DFT results

r2SCAN+rVV10 predicts that a film of Pd2B(101) [Pnnm] on SrAg5(0001) [P6/mmm] has a work of separation (WoS) of 2.52 J/m^2, a shortest interatomic distance across the interface of 2.53 angstrom and a work function difference (Pd2B minus SrAg5) of 1.45 eV. r2SCAN+rVV10 predicts that a film of Rb2S3(100) [Cmc21] on BaCu2S2(100) [Pnma] has a work of separation (WoS) of 0.83 J/m^2, a shortest interatomic distance across the interface of 2.14 angstrom and an interfacial dipole of -0.46 eV. r2SCAN meta-GGA predicts that LuRh on amorphous Al2O3 (remark: a learned potential made the glass; this method failed a lab check: effective work function on HfO₂) has an eWF of 3.680 eV. r2SCAN+rVV10 with HSE06 band edges predicts that Fm-3m Cu(100) on I41/a CaZnF4(001) (remark: this method failed a lab check: a barrier's change between two metals on one substrate) has a φBn of 1.44 eV and a φBp of 6.38 eV. r2SCAN with HSE06 band edges predicts that ErSi on Si(001), with segregated P (remark: this method failed its lab check; 4f levels left out) has a φBn of 0.36 eV and a φBp of 0.76 eV. r2SCAN with HSE06 band edges predicts that Si(110) with an YSi overlayer, with segregated Li (remark: this method failed its lab check) has a φBn of 0.50 eV and a φBp of 0.62 eV. r2SCAN+rVV10 predicts that a film of BN(110) [F-43m] on Ag(110) [Fm-3m] (remark: an idealized interface; this method failed its lab check) has an ion-clamped inverse interfacial capacitance Ci⁻¹ of -1.0 m²/F and a ΔEOT (frozen ions) of -0.3 angstrom. r2SCAN+rVV10 with HSE06 band edges predicts that BaBiO3(10-1) [C2/m] on a Cu3TaTe4(110) [P-43m] substrate has a valence band discontinuity ΔEv (positive if higher in BaBiO3) of 0.67 eV and a conduction band discontinuity ΔEc (positive if higher in BaBiO3) of -0.38 eV.